| Formula | Space group | System | Functional | Remark | Result | expt. |
|---|---|---|---|---|---|---|
| TaS2 | - | sheet | DFT-LDA | - | theoretical electronic band gap 0.00 eV | - |
| Ru2PtNi | P2/m | - | DFT (r2SCAN) | - | theoretical electronic band gap 0.00 eV | - |
| CuMgPCl | #25 | - | DFT (PBE) | - | maximum first-shell bond length around magnesium 2.501 Å | - |
| hcp Os | - | -1% [11-20] uniaxial strain | DFT (PBEsol) | - | c 4.320 Å; ρ_calc 22.83 g/cm3; average nearest-neighbor distance 2.669 Å; smallest first-neighbour distance of osmium 2.669 Å; maximum first-shell bond length around osmium 2.728 Å; mean lateral strain ε_lat 0.237 % | unstrained Os (hexagonal, P63/mmc): a = 2.73, c = 4.32 Å, density = 22.58 g/cm³ (293 K) |
| TiFeO3 | R3m | - | SevenNet-0 (machine-learned potential) | - | largest normal-mode wavenumber at the simulation cell's Brillouin-zone center 862.9 cm⁻¹ | - |
| CsCl-type AgMg | - | +3% [110] uniaxial strain | DFT-LDA | - | theoretical electronic band gap 0.00 eV | unstrained AgMg (Pm-3m): band gap = 0 eV (metallic, no gap) |
| diamond cubic Si | #227 | - | spline MEAM (force field) | - | Voigt–Reuss–Hill shear modulus 45.95 GPa; polycrystalline Young's modulus (Hill) 119.0 GPa; elastic constant C11 139.4 GPa; elastic constant C12 75.67 GPa; elastic constant C44 58.74 GPa; VRH Poisson's ratio 0.295 | shear modulus = 64.1 GPa, Young's modulus = 179 GPa (single crystal, 298 K, whisker), C11 = 166 GPa (cubic, single crystal, 298 K), C12 = 65 GPa (298 K), C44 = 79.6 GPa (diamond, single crystal, pure), Poisson's ratio = 0.27 (diamond, single crystal, 300 K) |
| PbGeSSe | #6 | (001) plane strained biaxially by +1.2% | rev-vdW-DF2 | - | volume 25.6 A^3/atom | - |
| Al2YLaO6 | #121 | - | MACE-MPA-0 (machine-learned potential) | - | formation enthalpy -3.44 eV/atom | - |
| ordered Sr1.5Ca1.5AuHg | #38 | ε_biax = +2% in the (001) plane, all other strains zero | PET-OMAD-S (machine-learned potential) | - | strain energy per atom 5.492 meV/atom; direction-averaged in-plane stress σ_ip (positive for tension) 1.383 GPa | - |
| ordered ZnGa0.5Al1.5O4 | #8 | (010) plane strained biaxially by -1.5% | PBE+D4 | doubtful | harmonic mean of the directional hole effective masses 1.507 mₑ | - |
| PbHgBaSe3 | #174 | - | DFT (PBEsol) | doubtful: it includes the strain energy of another functional's geometry | formation enthalpy -0.45 eV/atom | - |
| KScNb2O6 | Amm2 | - | DFT (PBEsol) | - | formation enthalpy -2.67 eV/atom | - |
| VHfO4 | #65 | - | PBE+U | - | magnetic moment 0.17 μB per atom | - |
| FeCo | #25 | (001) plane strained biaxially by -1% | DFT (PBEsol) | - | maximum first-shell bond length around cobalt 2.439 Å; lattice strain perpendicular to the (001) planes 0.713 % | - |
| ScGa2In3N6 | C2/m | - | SevenNet-0 (machine-learned potential) | - | formation enthalpy -0.20 eV/atom | - |
| In3Au | #194 | - | RPBE+D3 | doubtful: it includes the strain energy of another functional's geometry | formation enthalpy -0.01 eV/atom | - |
| ZrPb3F10 | #47 | - | DFT (PBE) | - | ρ_calc 7.342 g/cm3; average nearest-neighbor distance 2.359 Å; a 3.842 Å; b 6.910 Å; c 7.691 Å; mean Zr-site bond distance (CN = 4) 2.083 Å | - |
| ferroelectric LiTaO3 | R3c | - | DFT (r2SCAN) | without LO-TO splitting | maximum zone-center phonon frequency (no LO-TO splitting) 917 cm⁻¹ | - |
| K3HI2 | #123 | - | PBE+D3 | - | volume 43.0 A^3/atom | - |
| α-Sr3P2O8 | - | +2% [11-20] uniaxial strain | WC | - | electron effective mass m* 0.44 mₑ | - |
| LuLaMgO4 | #107 | at p = 6 GPa | DFT (PBEsol) | - | harmonic mean of the directional hole effective masses 2.354 mₑ | - |
| rhombohedral BaTiO3 | R3m | - | hybrid DFT (HSE06) | - | theoretical electronic band gap 4.01 eV | BaTiO3 (perovskite, P4mm): band gap = 3.3 eV (approximate) |
| ordered PbTi0.5Hf0.5O3 | #123 | - | SevenNet-l3i5 (machine-learned potential) | - | lowest zone-center optical phonon frequency (negative if imaginary) -260.6 cm⁻¹ | - |